DFT results

Compound  Symmetry  Case  Functional  Remark  Result
orthorhombic gallium tantalate (0 1 0)  Pnc2, no. 30  11.6 Å thick film  SevenNet-0 (machine-learned potential)  -  γ_surf 1.45 J m-2
orthorhombic ZrSr2O4 (0 1 0)  Pbam, no. 55  15.3 Å thick film  r2SCAN+rVV10  -  theoretical minimum vertical band gap 3.426 eV
rhombohedral Cu3Ag2Pt  R3m, no. 160  -  DFT-r2SCAN  -  atomic volume 14.2 A^3/atom
rhombohedral Sc2PTe2  R-3m, no. 166  2D sheet, 1L  DFT (LDA)  doubtful  E_vac − EF 5.67 eV
AlNb4C3 MAX phase  -  -  DFT-PBEsol  -  electronic DOS in a window of about ±0.4 eV centered on the Fermi energy 0.304 states/eV per atom
tetragonal Rh2BaGe2 (1 0 1)  I4/mmm, no. 139  3.9 Å thick film  DFT-HSE06  doubtful: it includes the strain energy of another functional's geometry  γ_surf 1.23 J m-2
tetragonal SnLaMg  I4/mmm, no. 139  v_Sn×, 30 atoms per supercell, pure elements as reference  DFT (LDA)  doubtful: it includes the strain energy of another functional's geometry  formation enthalpy 2.74 eV
Ti3Ag4  I4/mmm  neutral Ag-on-Ti antisite (next to 6 Ag and 8 Ti), 35-atom cell, Ag-rich  DFT-r2SCAN  doubtful  formation enthalpy 1.16 eV
MgLaSn6  P4/mmm  neutral Mg-on-La antisite, 32-atom cell  r2SCAN-L  -  electronic DOS in a window of about ±0.4 eV centered on the Fermi energy 0.466 states/eV per atom
TiNbGe  I4/mmm  Sn substituting for Nb, 1 in 10  DFT-r2SCAN  -  c lattice constant 14.32 angstrom; average nearest-neighbor distance at the 12-coordinate dopant site 2.908 angstrom; lattice volume change on a per-atom basis 1.135 %
tetragonal Zn3Ca2Sr (1 1 0)  P4/mmm, no. 123  10.4 Å thick film  BLYP  -  electronic DOS in a window of about ±0.2 eV centered on the Fermi energy 0.760 states/eV per atom
triclinic magnesium pyrosulfate  P-1, no. 2  Sb_Mg (site 1 of 2), x_Sb = 16.7%  DFT (LDA)  -  net μ_spin per cell 0.999 μ_B; largest on-site spin moment 0.379 μ_B